compound; symmetry; case; theory; result
monoclinic MnTaO4; #13; -; HSE06; magnetization M 0.67 μB/atom
Fe2Sb3; R-3c; -; r²SCAN+rVV10; magnetization M 0.85 μB/atom
tetragonal TaGe2; #139; -; PBEsol; formation enthalpy -0.28 eV per atom
rhombohedral Hf2Mn3Ir; #166; up-up-down spin configuration; PBEsol; "cell length a 4.842 Å; unit-cell edge length c 12.68 Å; ρ 13.69 g/cm^3; ⟨dNN⟩ 2.578 Å"